First-principles data

Calculations on the reaction Rh(cod)* → Rh(cyclo[CH2CH2CHCHCH2CHCHCH])* + H* on Rh(111) precovered with 4.0 N per nm² (1.01 nm² cell, cod: 1,5-cyclooctadiene) with harmonic transition-state theory on r2SCAN+rVV10//rev-vdW-DF2 (remark: the same calculation in rev-vdW-DF2 missed its lab check on clean surfaces' barriers; the barrier may be too low, as DFT didn't follow the whole path; the slab's lower magnetic state isn't used) yield a log10(kf/s⁻¹) at 200 °C of 2.4, a log10(kf/s⁻¹) at 300 °C of 4.3, a log10(kf/s⁻¹) at 400 °C of 5.6 and a log10 of the reverse rate constant in s⁻¹ at 300 °C, per site at unit coverages of 7.8.